Simulation summary

AgCuAl<sub>2</sub>Te<sub>4</sub> (I-42m) | r²SCAN | average electron effective mass 0.14 m_e
ordered MgSe<sub>0.4</sub>Te<sub>0.6</sub> (I-4m2) | vdW-DF-C09 | average electron effective mass 0.18 m_e